We ran r²SCAN on N on Si's site near the interface of nitrided SiO2 on Si(001) (in the silicon, 4.2 Å away from interface 1) (remark: one site in one model; one charge is only metastable; the same calculation in HSE06 missed its lab check) and found that its defect level (+1/0) above E_V of silicon is -0.18 eV.
We ran r²SCAN on an O vacancy with 2 N in place of 2 O beside it near the interface of Al2O3 on Si(001) (0.2 Å inside the amorphous Al2O3 layer from interface 1, the top (001) Si face) (remark: one site in one model; one charge is only metastable; its rebonding leaves an atom further out short of a bond; the same calculation in HSE06 missed its lab check) and found that its defect level (+2/+1) above E_V of silicon is -0.08 eV.
We ran r²SCAN on Hf replacing Si near the interface of HfO2 on Si(001) (8.1 Å into the Si from interface 2, the lower (001) face of Si against HfO2, at a site bonded to 4 Si) (remark: one site in one model; one charge is only metastable; includes a wider rearrangement of the stack; its depth differs with its charge) and found that its defect level (+2/+1) above E_V of silicon is -0.07 eV, its defect level (+2/0) above E_V of silicon is -0.30 eV and its defect level (+1/0) above E_V of silicon is -0.52 eV.
We ran HISS on an N vacancy with added H near the interface of Si3N4 on Si(001) (2.1 Å into the amorphous Si3N4 from interface 1) (remark: one site in one model; one charge is only metastable; the passivant doesn't stay bonded at the defect; includes a wider rearrangement of the stack; the defect moves or rebonds away from this site; the same calculation in HSE06 missed its lab check) and found that its defect level (+2/0) above E_V of silicon is -0.53 eV.
We ran TASK on an O vacancy near the interface of HfO2/SiO2 on Si(001) (2.8 Å into the amorphous HfO2 from interface 3, the second interface of SiO2 with HfO2, at a site bonded to 4 Hf) (remark: one site in one model; the defect moves or rebonds away from this site; a lower structure may be missing; the same calculation in HSE06 missed its lab check) and found that its defect level (+2/0) above E_V of silicon is 0.56 eV.
When a near-interface Si vacancy in Si2N2O/Si(001) (in the silicon, 3.5 Å away from interface 1) is calculated with TASK (remark: one site in one model; one charge is only metastable; a nearby site is lower; a lower state of another sort isn't counted; a broken-symmetry spin state; the same calculation in HSE06 missed its lab check), the defect level (+2/+1) above E_V of silicon is -0.61 eV.
We ran HISS on a near-interface O vacancy with incorporated F in the Si4O5N2/Si(001) stack (0.6 Å from interface 1 on the amorphous Si4O5N2 side) (remark: one site in one model; the same calculation in HSE06 missed its lab check) and found that its defect level (+1/0) above E_V of silicon is 0.64 eV and its defect level (0/-1) above E_V of silicon is 0.88 eV.
When H_i near the interfaces of the Hf0.5Zr0.5O2/SiO2/Si(001) stack (interface 1: SiO2/top Si(001) face, depth into amorphous SiO2: 0.7 Å, bonded neighbors: 2 Si (charge +1), 1 Si (charge -1)) is calculated with HISS (remark: one site in one model; a metastable level in HSE06; its rebonding leaves an atom further out short of a bond; its depth differs with its charge; the same calculation in HSE06 missed its lab check), the defect level (+1/0) above E_V of silicon is 0.91 eV.